First-principles data

CuPtF₆ (space group No. 2) was studied in r2SCAN (remark: doubtful), where its reciprocal of the direction-averaged inverse hole effective mass equals 8.359 m₀.

Within PBEsol, delafossite copper indium oxide (space group No. 166) (applied [0001]–[112̄0] shear of +3.38%) (remark: doubtful) is found to have a reciprocal of the direction-averaged inverse hole effective mass of 3.040 m₀.

Within HSE06+D3, HfZrSeO₅ (space group No. 6) ([010] axis strained uniaxially by -1%) (remark: doubtful) is found to have a reciprocal of the direction-averaged inverse hole effective mass of 0.613 m₀.

C5H8Se3 (space group C2/c) was studied in r2SCAN+D3(BJ), where its reciprocal of the direction-averaged inverse hole effective mass equals 1.909 m₀.

GaAlN₂ (space group No. 8) was studied in LDA, where its reciprocal of the direction-averaged inverse hole effective mass equals 0.585 m₀.

Mg2Pb2SSe3 (space group P3m1) was studied in GLLB-SC, where its reciprocal of the direction-averaged inverse hole effective mass equals 1.161 m₀.

Within r2SCAN+D3(BJ), CH₃BCl₅NSi (space group No. 11) is found to have a reciprocal of the direction-averaged inverse hole effective mass of 3.037 m₀.

dry ice (carbon dioxide) was studied in LDA (remark: doubtful), where its reciprocal of the direction-averaged inverse hole effective mass equals 5.186 m₀.

Ag₂CdBr₂I₂ (space group No. 1) was studied in PBEsol, where its reciprocal of the direction-averaged inverse hole effective mass equals 0.560 m₀, its Voigt–Reuss–Hill shear modulus equals 5.25 GPa, its Hill-averaged Young's modulus equals 14.02 GPa, its Poisson's ratio from the Hill-averaged bulk and shear moduli equals 0.335 and its longitudinal wave velocity of the polycrystalline aggregate equals 2.000 km/s.

Within PBEsol, Sc₃BN₄ (space group No. 44) is found to have a reciprocal of the direction-averaged inverse hole effective mass of 0.689 m₀.

AgAlGeS₄ (space group No. 1) was studied in TASK (remark: doubtful), where its reciprocal of the direction-averaged inverse hole effective mass equals 1.571 m₀.

AuGaCl₄ (space group No. 82) was studied in r2SCAN (remark: doubtful), where its reciprocal of the direction-averaged inverse hole effective mass equals 4.528 m₀.

Hg₃HfSe₂Br₆ (space group No. 14) (applied [100]–[010] shear of +1.12%) was studied in AM05, where its reciprocal of the direction-averaged inverse hole effective mass equals 2.199 m₀.

Zn2SiO4 (space group I-42d) (-3% uniaxial strain along [001]) was studied in LDA, where its reciprocal of the direction-averaged inverse hole effective mass equals 2.733 m₀.

Within LDA, Pb₂SnZnS₄ (space group No. 6) (at p = 2 GPa) is found to have a reciprocal of the direction-averaged inverse hole effective mass of 0.507 m₀.

xenon (Xe) (space group No. 229) (at p = 2 GPa) was studied in HSE06+D3 (remark: doubtful), where its reciprocal of the direction-averaged inverse hole effective mass equals 1.013 m₀.

perovskite potassium tantalate (ε_biax = -1% in the (110) plane) was studied in r2SCAN (remark: doubtful), where its reciprocal of the direction-averaged inverse hole effective mass equals 1.456 m₀.

In₂Al₄As₅Sb (space group No. 156) (ε_biax = +0.5% in the (0001) plane) was studied in r2SCAN, where its reciprocal of the direction-averaged inverse hole effective mass equals 0.262 m₀, its E(ε) − E(0) equals 0.571 meV/atom and its average in-plane stress (tensile positive) equals 0.719 GPa.

Within MGGAC, calcium titanate (CaTiO₃) (space group No. 38) is found to have a reciprocal of the direction-averaged inverse hole effective mass of 1.278 m₀.

CaN6 (space group Fddd) was studied in r2SCAN (remark: doubtful), where its reciprocal of the direction-averaged inverse hole effective mass equals 5.671 m₀.

Within r2SCAN+rVV10, Tl₂MnSiS₄ (space group No. 121) (remark: doubtful) is found to have a reciprocal of the direction-averaged inverse hole effective mass of 2.260 m₀.

Within r2SCAN+D3(BJ), C₁₄H₁₆Cl₂N₂O₆ (space group No. 2) (at p = 2 GPa) (remark: doubtful) is found to have a reciprocal of the direction-averaged inverse hole effective mass of 4.075 m₀.

wurtz-stannite MgCu₂SiSe₄ was studied in r2SCAN, where its reciprocal of the direction-averaged inverse hole effective mass equals 0.535 m₀.

C₄H₆N₂Se₂Ge (space group No. 59) was studied in rVV10 (remark: doubtful: it relaxed to a cell whose proportions differ from the given one's by over 8%), where its reciprocal of the direction-averaged inverse hole effective mass equals 1.340 m₀, its Voigt–Reuss–Hill shear modulus equals 5.33 GPa, its Hill-averaged Young's modulus equals 13.76 GPa and its Poisson's ratio from the Hill-averaged bulk and shear moduli equals 0.291.

carbon tetrabromide (CBr₄) (space group No. 121) was studied in LDA, where its reciprocal of the direction-averaged inverse hole effective mass equals 1.135 m₀.

B-Ta2O5 (space group C2/c) (-4.5% uniaxial strain along [100], other dimensions held) was studied in HSE06 (remark: doubtful), where its reciprocal of the direction-averaged inverse hole effective mass equals 3.664 m₀.

SnZrO₃ (space group No. 38) (under biaxial strain of +1% in the (010) plane, other dimensions fixed) was studied in LMBJ, where its reciprocal of the direction-averaged inverse hole effective mass equals 0.713 m₀.

Rb₂GeBr₂I₂ (space group No. 139) (under biaxial strain of +2% in the (001) plane, other dimensions fixed) was studied in r2SCAN, where its reciprocal of the direction-averaged inverse hole effective mass equals 0.233 m₀, its E(ε) − E(0) equals 4.116 meV/atom and its average in-plane stress (tensile positive) equals 0.830 GPa.

Within revTPSS, Pb₂Cd₂SnSe₅ (space group No. 2) is found to have a reciprocal of the direction-averaged inverse hole effective mass of 0.380 m₀.

CaOF (space group No. 12) (ε_biax = +2.4% in the (001) plane) was studied in LDA (remark: doubtful), where its reciprocal of the direction-averaged inverse hole effective mass equals 7.021 m₀.

AgMgInTe₃ (space group No. 8) was studied in PBEsol (remark: doubtful), where its reciprocal of the direction-averaged inverse hole effective mass equals 0.167 m₀.

C₅H₄F₂OS₂ (space group No. 15) was studied in r2SCAN+D3(BJ)-ATM (remark: doubtful), where its reciprocal of the direction-averaged inverse hole effective mass equals 3.903 m₀.